DFT results

Within HSE06 on r2SCAN geometries, an O atom (bonded to 3 In; 3.39 Å from the defect) at an O vacancy (charge 0; the missing O was bonded to 3 In; nearest metals In at 1.8 Å, In at 1.9 Å, In at 2.3 Å, Ga at 3.2 Å and Zn at 3.6 Å) in amorphous InGaZnO4 of low density (4.75 g/cm³) (remark: such values missed their lab check; a learned potential made the glass) is found to have an oxygen-17 quadrupolar coupling C_Q of 5.85 MHz.